First-principles data

crystal & case & theory & remark & C_Q(¹⁷O) [MHz] \\
\hline
low-density a-InGaZnO$_{4}$ (ρ = 5.24 g/cm³) & O atom (bonded to 1 In and 2 Ga; 3.18 Å from the defect) at an O vacancy (charge 0; the missing O was bonded to 2 Ga and 1 Zn; nearest metals Zn at 1.4 Å, Ga at 1.7 Å, Ga at 2.8 Å, Ga at 3.6 Å and In at 3.7 Å) & HSE06 on r2SCAN geometries & such values missed their lab check; a learned potential made the glass & 4.94 \\